crystal  system  theory  remark  result
P21/c ZrO2 with 6.25% of the cations replaced by Y, charge-balanced by O vacancies at 1.56% site concentration  clamped to the polar phase's (111) plane at +2% biaxial strain, in its own lowest orientation, one quasi-random Zr30Y2O63 cell  GGA-PBEsol  not checked against measurements  average clamped static dielectric constant 21.6; static κ normal to the film at fixed strain, with the long axis about 55° and the 2-fold axis about 55° off the film normal and the normal in the obtuse angle 22.1; one third of the trace of the optical dielectric tensor 5.36; smallest eigenvalue of the static εr tensor at zero strain change 18.4; intermediate principal value of the clamped static dielectric tensor 22.9; largest principal static relative permittivity ε^S 23.5
MgO/CaO superlattice (rock salt, (111) orientation)  1 and 1 cation planes in turn, stress-free, space group R-3m, pseudocubic axes a ≤ b ≤ c, single domain at 0 K and fixed strain  LDA  not checked against measurements; r2SCAN+rVV10 misses the rise in permittivity seen in real (Be,Mg)O films  mean static dielectric constant ε0 12.7; ε⊥(ω = 0) normal to the layers 12.7; static relative permittivity along the a axis 12.7; b-axis static dielectric constant 12.7; static permittivity εc 12.7
Sn-substituted perovskite SrTiO3 (6 Sn on Ti sites per 8 formula units)  one quasi-random cell, stress-free, space group P21, pseudocubic axes a ≤ b ≤ c, single domain at 0 K and fixed strain  r2SCAN+rVV10 with PBEsol's Born charges and ε∞  this method missed its lab check; omits the quantum motion that keeps real SrTiO3 non-polar  mean static dielectric constant ε0 23.0; static relative permittivity along the a axis 23.0; b-axis static dielectric constant 23.5; static permittivity εc 22.5
tetragonal (P42/nmc) ZrO2 with Y on 12.5% of the cation sites and compensating vacancies on 3.12% of the O sites, with the dopants clustered on neighbouring sites  stress-free, Zr28Y4O62 cell  LDA  the same calculation in r2SCAN+rVV10 missed its lab check  average clamped static dielectric constant 35.7; smallest eigenvalue of the static εr tensor at zero strain change 23.0; intermediate principal value of the clamped static dielectric tensor 40.4; largest principal static relative permittivity ε^S 43.7
polar orthorhombic (Pca21) Hf0.5Zr0.5O2 with Al on 12.5% of the cation sites and F on 6.25% of the anion sites  stress-free, one quasi-random Hf14Zr14Al4O60F4 cell  r2SCAN+rVV10  a more distorted form of the stress-free polar phase is lower  average clamped static dielectric constant 24.3; static relative permittivity εr along the long axis a at constant strain 19.2; constant-strain static dielectric constant, b-axis component 24.0; static dielectric constant parallel to the polarization axis c at constant strain 29.7
tetragonal (P42/nmc) ZrO2 with Al on 12.5% of the cation sites and F on 6.25% of the anion sites  stress-free, one quasi-random Zr28Al4O60F4 cell  HSE  the same calculation in r2SCAN+rVV10 missed its lab check; the tetragonal cell is distorted, and is tetragonal only on average  average clamped static dielectric constant 38.6; smallest eigenvalue of the static εr tensor at zero strain change 18.5; intermediate principal value of the clamped static dielectric tensor 40.3; largest principal static relative permittivity ε^S 57.1
anatase TiO2 with 1 Sc for Ti and 1 V for Ti in 16 formula units  lowest arrangement found, stress-free, space group P1, the ideal anatase cell's axes a ≤ b, single domain at 0 K and fixed strain  GGA-PBEsol  the same calculation in r2SCAN+rVV10 missed its lab check; the cell is polar, so this may be a frozen ferroelectric's response  mean static dielectric constant ε0 52.2; static relative permittivity along the a axis 68.4; b-axis static dielectric constant 57.4; static permittivity εc 30.8
perovskite BaZrO3  (110) film at -2% biaxial strain, space group Imma, pseudocubic axes a ≤ b, single domain at 0 K and fixed strain  GGA-PBEsol  not checked against measurements  mean static dielectric constant ε0 44.2; static k value in the film thickness direction 46.1; static relative permittivity along the a axis 47.7; b-axis static dielectric constant 48.0; static permittivity εc 36.9
gadolinium- and germanium-doped Pca2_1 ZrO2 with the two dopants on 6.25% and 3.12% of the cation sites respectively and 1.56% of the O sites vacant for charge compensation  stress-free, one quasi-random Zr29Gd2GeO63 cell  r²SCAN  -  average clamped static dielectric constant 28.0; static relative permittivity εr along the long axis a at constant strain 22.1; constant-strain static dielectric constant, b-axis component 29.0; static dielectric constant parallel to the polarization axis c at constant strain 32.8
tetragonal (P42/nmc) ZrO2 with Ce on 12.5% of the cation sites  clamped to the polar phase's (111) plane at 0% biaxial strain, in its own lowest orientation, one quasi-random Zr28Ce4O64 cell  r²SCAN  the same calculation in r2SCAN+rVV10 missed its lab check  average clamped static dielectric constant 54.9; static εzz at fixed strain, z along the film normal and the fourfold axis at about 55° to z 54.8; smallest eigenvalue of the static εr tensor at zero strain change 20.4; intermediate principal value of the clamped static dielectric tensor 71.1; largest principal static relative permittivity ε^S 73.2
P21/c Hf0.5Zr0.5O2 with 6.25% of the cations replaced by Ba, charge-balanced by O vacancies at 3.12% site concentration  clamped to the polar phase's (111) plane at +2% biaxial strain, in its own lowest orientation, one quasi-random Hf15Zr15Ba2O62 cell  LDA  not checked against measurements  average clamped static dielectric constant 19.7; static κ normal to the film at fixed strain, with the long axis about 55° and the 2-fold axis about 55° off the film normal and the normal in the obtuse angle 20.5; one third of the trace of the optical dielectric tensor 5.24; smallest eigenvalue of the static εr tensor at zero strain change 16.8; intermediate principal value of the clamped static dielectric tensor 20.9; largest principal static relative permittivity ε^S 21.4
Hf0.5Zr0.5O2 with the monoclinic P21/c structure and 18.8% cationic substitution by Sn  stress-free, one quasi-random Hf13Zr13Sn6O64 cell  HSE  -  average clamped static dielectric constant 18.6; smallest eigenvalue of the static εr tensor at zero strain change 15.0; intermediate principal value of the clamped static dielectric tensor 19.0; largest principal static relative permittivity ε^S 22.0
monoclinic (P21/c) ZrO2 with Ga on 6.25% of the cation sites and compensating vacancies on 1.56% of the O sites  clamped to the polar phase's (001) plane at -2% biaxial strain, in its own lowest orientation, one quasi-random Zr30Ga2O63 cell  GGA-PBEsol  not checked against measurements  average clamped static dielectric constant 19.8; ε⊥ at constant strain (long axis ∥ film normal, twofold axis in the film plane) 17.0; one third of the trace of the optical dielectric tensor 5.27; smallest eigenvalue of the static εr tensor at zero strain change 16.6; intermediate principal value of the clamped static dielectric tensor 20.9; largest principal static relative permittivity ε^S 22.0
P21/c Hf0.5Zr0.5O2 with 6.25% of the cations replaced by Gd, charge-balanced by O vacancies at 1.56% site concentration  clamped to the polar phase's (001) plane at +2% biaxial strain, in its own lowest orientation, one quasi-random Hf15Zr15Gd2O63 cell  GGA-PBEsol  not checked against measurements  average clamped static dielectric constant 19.1; static permittivity normal to the film at fixed strain, with its long axis in the film's plane and its twofold axis in the film's plane 21.5; one third of the trace of the optical dielectric tensor 5.03; smallest eigenvalue of the static εr tensor at zero strain change 16.5; intermediate principal value of the clamped static dielectric tensor 19.3; largest principal static relative permittivity ε^S 21.5
anatase TiO2 with 1 Si for Ti in 16 formula units  stress-free, space group P-4m2, the ideal anatase cell's axes a ≤ b, single domain at 0 K and fixed strain  LDA  the same calculation in r2SCAN+rVV10 missed its lab check  mean static dielectric constant ε0 39.0; static relative permittivity along the a axis 45.8; b-axis static dielectric constant 45.8; static permittivity εc 25.4
monoclinic (P21/c) Hf0.5Zr0.5O2 with Ba on 3.12% of the cation sites and compensating vacancies on 1.56% of the O sites  clamped to the polar phase's (001) plane at +3% biaxial strain, in its own lowest orientation, one quasi-random Zr16Hf15BaO63 cell  GGA-PBEsol  not checked against measurements  average clamped static dielectric constant 20.3; static permittivity normal to the film at fixed strain, with its long axis in the film's plane and its twofold axis in the film's plane 22.0; one third of the trace of the optical dielectric tensor 5.09; smallest eigenvalue of the static εr tensor at zero strain change 17.4; intermediate principal value of the clamped static dielectric tensor 21.4; largest principal static relative permittivity ε^S 22.1